When Na$_2$MgCoF$_7$ [Imma] is calculated with HSE06, the calculated smallest direct band-gap energy E$_g$,dir is 4.33 eV.
We ran r2SCAN on ZnMn$_2$S$_4$ [Fd$\bar{3}$m] and found that its V$_{zz}$ at the Zn nucleus is 0.00 ×10²¹ V/m², its V$_{zz}$ at the Mn nucleus is 0.14 ×10²¹ V/m², its electric field gradient asymmetry η at the manganese nucleus is 0.00, its abs(C$_Q$) for Mn is 1.11 MHz, its position of the highest-frequency peak in the manganese NQR spectrum is 0.333 MHz and its V$_{zz}$ at the S nucleus is 1.73 ×10²¹ V/m².
When La$_2$Ru$_3$Al [P6$_3$/mmc] is calculated with r2SCAN, the La 5d electron count per atom (filled states) is 2.4, the centroid of the occupied La 5d PDOS (E$_F$ = 0) is -2.25 eV, the La 4f electron count per atom (filled states) is 0.2, the centroid of the occupied La 4f PDOS (E$_F$ = 0) is -1.62 eV, the Ru 4d electron count per atom (filled states) is 7.3 and the centroid of the occupied Ru 4d PDOS (E$_F$ = 0) is -2.10 eV.
When La$_3$Zn$_2$In [Cmmm] is calculated with r2SCAN, the volume-normalized absorption cross section of a small nanosphere in water (400–700 nm) is 19 μm²/μm³ and the volume-normalized absorption cross section of a small nanosphere in water (700–1350 nm) is 4.6 μm²/μm³.
When NiAl$_2$O$_4$ [Imma] is calculated with r2SCAN+U shifted to the HSE06 gap, the direct-transition absorption onset at α = 1 × 10⁴ cm⁻¹ is 5.30 eV, the calculated energy difference ΔE (absorption onset minus band gap) is 0.24 eV, the direct-transition absorption onset at α = 10 × 10⁴ cm⁻¹ is 5.72 eV, the absorption coefficient at 589 nm from direct transitions is 0.00 per μm and the ideal solar conversion efficiency of a 0.5 micron thick PV cell without phonon-assisted absorption is 0.0 %.
When OsBr$_6$F$_2$ [P2$_1$/c] is calculated with HSE06, the calculated smallest direct band-gap energy E$_g$,dir is 1.82 eV.
We ran r2SCAN+U on CuNi9O10 [P-1] and found that its V$_{zz}$ at the Cu nucleus is -18.7 ×10²¹ V/m², its electric field gradient asymmetry η at the copper nucleus is 0.63, its abs(C$_Q$) for Cu is 99.3 MHz and its position of the highest-frequency peak in the copper NQR spectrum is 52.8 MHz.
When Al$_4$GeS$_4$ [Pa$\bar{3}$] is calculated with r2SCAN, the Al 3p electron count per atom (filled states) is 1.6, the Ge 4s electron count per atom (filled states) is 1.2, the centre of gravity of the occupied Ge 4s states with respect to the top of the valence band is -7.59 eV, the Ge 4p electron count per atom (filled states) is 3.3, the centre of gravity of the occupied Ge 4p states with respect to the top of the valence band is -1.14 eV and the S 3p electron count per atom (filled states) is 4.7.